First-principles data

When HfZr2TiSe8 (space group P-42m) is calculated with r²SCAN (remark: doubtful), the hole mass (harmonic mean over directions) is 0.291 m_e. We ran LAK on a 2D slab of GaAlO$_3$ (gallium aluminum oxide) and found that its hole mass (harmonic mean over directions) is 4.872 m_e.